Simulation summary

optB88-vdW gives ZrPdIn2 (Cmcm) an electronic density of states near the Fermi level (within about 0.2 eV) of 0.597 states/eV per atom.
DFT-r2SCAN gives a (111)-oriented Mg3Ga surface (Pm-3m) (film thickness 12.4 Å) (remark: doubtful) an electronic density of states near the Fermi level (within about 0.2 eV) of 0.372 states/eV per atom.
vdW-DF-cx predicts that a (001)-oriented slab of NiCu (thickness ≈ 8 Å, indexed as {10-11} in the underlying hexagonal cell, Ag substituted for the outermost Cu) has an electronic density of states near the Fermi level (within about 0.2 eV) of 1.243 states/eV per atom, a spin polarisation of the electronic states near the Fermi level of -51.30 % and a highest spin magnetic moment among all atomic sites of 0.382 Bohr magnetons.
HISS predicts that Ta2Nb2CN (P3m1) has an electronic density of states near the Fermi level (within about 0.2 eV) of 0.320 states/eV per atom.
r2SCAN-L predicts that SrPdAgAs2 (P4/nmm) has an electronic density of states near the Fermi level (within about 0.2 eV) of 0.292 states/eV per atom.
DFT-r2SCAN predicts that the (001) surface of AgCuSb (I4/mmm) (12.6 Å film) has an electronic density of states near the Fermi level (within about 0.2 eV) of 0.375 states/eV per atom.
DFT-PBEsol predicts that a (010)-oriented slab of Zr2ZnAl (film thickness ~8 Å, plane indexed on the ordered lattice, Sn replacing the outermost Al atoms) has an electronic density of states near the Fermi level (within about 0.2 eV) of 1.200 states/eV per atom.
r2SCAN+D3(BJ)-ATM gives CaCuBi (P-62m) an electronic density of states near the Fermi level (within about 0.2 eV) of 0.023 states/eV per atom.